With r2SCAN, we obtain for neutral hydrogen in an interstitial position (H_i) in aluminium nitride (space group F-43m) (54-atom host supercell) a largest shift of a host atom of 0.144 Å.
With r2SCAN, we obtain for neutral carbon in an interstitial position (C_i) in δ-titanium(II) hydride (space group Fm-3m) (48-atom host supercell) a largest shift of a host atom of 0.140 Å.
With PBEsol, we obtain for a neutral Te interstitial in Cd6Se5Te (space group R3) (24-atom cell) a largest shift of a host atom of 1.661 Å.
With PBE, we obtain for a neutral carbon interstitial (C_i) in CHfN2Ti2 (space group P3m1) (24-atom host supercell) a largest shift of a host atom of 0.674 Å.